Calculated properties

* O/Cu(110) (single adatom): r²SCAN+rVV10 (remark: not checked against measurements) adsorption energy referenced to the isolated gas-phase atom (negative if bound) -4.702 eV
* beta-Ga2O3 (C2/m), Ge on Ga's site next to In on Ga's site, charge +1, on the Ga site with 4 O at 1.84 to 1.87 Å and the Ga site with 6 O at 1.94 to 2.07 Å, atom: O with 1 Ge at 1.76 Å, 1 Ga at 1.87 Å and 1 In at 2.13 Å, 1.8 Å from the defect: r²SCAN net Bader charge on O in the ground state -1.30 e, change in O Bader charge relative to the perfect crystal 0.00 e
* O vacancy near the interface of orthorhombic HfO2(100) on amorphous SiO2, 0.7 Å into the orthorhombic HfO2 from interface 1: r²SCAN (remark: one site in one model; the same calculation in HSE06 missed its lab check) CTL (0/-1) relative to the o-HfO2 VBM 4.81 eV
* sinoite (disilicon dinitride oxide), N on the O site paired with C at the N position, charge +1, spin 1/2, about C1 symmetry, nucleus: Si with 3 N at 1.65 to 1.71 Å and 1 C at 1.83 Å, 1.71 Å from the atom with the most spin: HSE06 (remark: the isotropic part lacks core polarization) ²⁹Si Fermi contact term 14.5 MHz, silicon-29 dipolar hyperfine coupling constant (A∥ − A_iso)/2 -7.69 MHz
* monoclinic zirconium oxide (#14), O interstitial paired with Cl at the O position, charge -2, spin 1/2, on the O site with 3 Zr at a mean 2.09 Å, about C1 symmetry, nucleus: Zr with 7 O at 2.06 to 2.28 Å, 3.15 Å from the atom with the most spin: HSE06 (remark: hardly checked against measurements for such a metal; much of the isotropic part may be the PAW potential's error; the isotropic part is numerically unsure by about 3 MHz; the orbital term is left out, and may be large; the isotropic part lacks core polarization) A(⁹¹Zr) principal value (smallest in magnitude) 17.9 MHz, ⁹¹Zr principal hyperfine coupling constant of intermediate magnitude 32.0 MHz, largest-magnitude principal value of the ⁹¹Zr hyperfine tensor 38.1 MHz
* bare β-Si3N4 (0001) surface, N atom (bonded to 2 C and Ti) of intact adsorbed Ti(NMe2)4, coverage 0.67 per nm²: r²SCAN on r²SCAN+rVV10 geometries (remark: the surface is metastable, as it has a lower form; at best metastable, as a reacted form is lower) N Bader charge (ground state) -1.22 e
* ordered Hf0.5Zr0.5O2 (#7), Sc at the Hf position, polar orthorhombic phase, Hf and Zr in alternate (001) planes, charge +1, spin 1, about C1 symmetry, nucleus: Hf with 7 O at 2.02 to 2.25 Å, 2.25 Å from the atom with the most spin: r²SCAN on HSE06 geometries (remark: a lower, rearranged state exists; the isotropic part lacks core polarization) A_iso(¹⁷⁷Hf) -7.90 MHz, dipolar ¹⁷⁷Hf hyperfine coupling constant T (A∥ = a_iso + 2T) 0.34 MHz
* diffusion of the pair of substitutional Al and a vacancy on Si sites in bulk tetragonal MoSi2: PBEsol (remark: the same calculation in r2SCAN missed its lab check) activation energy for migration 0.62 eV